Computed values

Ni in Fm-3m
functional: vdW-DF-cx
density of states within about 0.2 eV of the Fermi level: 1.700 states/eV per atom
mean Fermi velocity: 2.815 10⁵ m/s
spin polarisation near the Fermi level: -80.02 %
largest spin moment on one atom: 0.620 μB
expt.: ordered moment 0.6 μB (fcc, for Ni, 0 K, neutron diffraction)

L12 TiAl3 in Pm-3m, -3% uniaxial strain along [110]
functional: LDA
density of states within about 0.2 eV of the Fermi level: 0.572 states/eV per atom
mean Fermi velocity: 5.183 10⁵ m/s
energy relative to the unstrained cell: 9.998 meV/atom
uniaxial stress, positive in tension: -7.129 GPa

Hf-Co-In compound Hf2CoIn in P4/mmm
functional: SCAN
density of states within about 0.2 eV of the Fermi level: 0.602 states/eV per atom
mean Fermi velocity: 3.713 10⁵ m/s
spin polarisation near the Fermi level: 14.37 %
largest spin moment on one atom: 1.558 μB

AgBi3As2Te2 in P-4m2
functional: optPBE-vdW
density of states within about 0.2 eV of the Fermi level: 0.344 states/eV per atom

A15 V3Ge, +1.12% shear, axes [001] and [110]
functional: HSE12
density of states within about 0.2 eV of the Fermi level: 0.685 states/eV per atom
energy relative to the unstrained cell: -0.043 meV/atom
shear stress: 0.207 GPa

α-MoB2 in P6/mmm, +1% [1-100] uniaxial strain
functional: PBEsol
density of states within about 0.2 eV of the Fermi level: 0.487 states/eV per atom
mean Fermi velocity: 6.532 10⁵ m/s
energy relative to the unstrained cell: 1.230 meV/atom
uniaxial stress, positive in tension: 4.638 GPa

Ni5Li2Sn in I4/mmm
functional: HSE06
density of states within about 0.2 eV of the Fermi level: 0.229 states/eV per atom

HfWS2Se2 in Cm
functional: r2SCAN+rVV10
density of states within about 0.2 eV of the Fermi level: 0.504 states/eV per atom
shear modulus (Hill average): 29.16 GPa
Young's modulus (Hill average): 70.98 GPa
Poisson's ratio (Hill average): 0.217

V-Mo compound V7Mo2 in C2/m
functional: optB88-vdW
density of states within about 0.2 eV of the Fermi level: 1.397 states/eV per atom

Li2CaAg2As2 in R-3m
functional: LAK
density of states within about 0.2 eV of the Fermi level: 0.049 states/eV per atom

MgTaCo2 in Fm-3m
functional: AM05
remark: doubtful: the smearing may have much effect on the result
density of states within about 0.2 eV of the Fermi level: 0.806 states/eV per atom
mean Fermi velocity: 2.792 10⁵ m/s
spin polarisation near the Fermi level: 20.90 %
largest spin moment on one atom: 0.355 μB

S in I4/mmm
functional: r2SCAN+rVV10
density of states within about 0.2 eV of the Fermi level: 0.313 states/eV per atom
mean Fermi velocity: 9.192 10⁵ m/s

Sc4SbTe4 in C2/m, +1% uniaxial strain along [001]
functional: r2SCAN+SOC
density of states within about 0.2 eV of the Fermi level: 0.328 states/eV per atom

Sn2MnTe4 in R-3m
functional: r2SCAN+rVV10
density of states within about 0.2 eV of the Fermi level: 0.400 states/eV per atom
spin polarisation near the Fermi level: 32.02 %
largest spin moment on one atom: 4.106 μB

Ta-Ni-Ga compound TaNiGa in P-62m
functional: r2SCAN
density of states within about 0.2 eV of the Fermi level: 0.410 states/eV per atom

Nb-Cu compound NbCu7 in Fm-3m
functional: OFR2
remark: doubtful: a missing or small moment may come from starting with too little spin, or none
density of states within about 0.2 eV of the Fermi level: 0.993 states/eV per atom
largest spin moment on one atom: 0.000 μB

calcium titanium bismuth oxide Ca2TiBiO6 in R3
functional: LDA
density of states within about 0.2 eV of the Fermi level: 0.337 states/eV per atom

Ti6IrS2 in P-62m
functional: HSE06
density of states within about 0.2 eV of the Fermi level: 0.313 states/eV per atom

CrB-type VB, -2.25% [100] uniaxial strain
functional: SCAN+rVV10
density of states within about 0.2 eV of the Fermi level: 0.282 states/eV per atom
mean Fermi velocity: 4.326 10⁵ m/s
energy relative to the unstrained cell: 7.512 meV/atom
uniaxial stress, positive in tension: -11.77 GPa

Hf-Sn compound HfSn2 in Cmcm, +3% shear, axes [001] and [010]
functional: PBEsol
density of states within about 0.2 eV of the Fermi level: 0.369 states/eV per atom
energy relative to the unstrained cell: 2.966 meV/atom
shear stress: 1.402 GPa

Ni-Cu-In compound Ni2CuIn2 in P-3m1, under biaxial strain of +3% in the (0001) plane
functional: HSE06
density of states within about 0.2 eV of the Fermi level: 0.390 states/eV per atom

V-Ni-Pb compound VNi2Pb in P2_1/m, using the VNi2Ge cell parameters
functional: BEEF-vdW
density of states within about 0.2 eV of the Fermi level: 0.771 states/eV per atom

Ni-Cu-Al compound NiCu2Al4 in Cmmm
functional: BEEF-vdW
density of states within about 0.2 eV of the Fermi level: 0.200 states/eV per atom
shear modulus (Hill average): 72.11 GPa
Young's modulus (Hill average): 179.3 GPa
Poisson's ratio (Hill average): 0.243
longitudinal speed of sound in a polycrystal: 6.576 km/s
transverse speed of sound in a polycrystal: 3.829 km/s

WAl2OF5 in I4mm, using the WTl2OF5 cell parameters
functional: LDA
remark: doubtful: the average over energy may be far from the value at the Fermi level itself, and can even change the other way
density of states within about 0.2 eV of the Fermi level: 0.609 states/eV per atom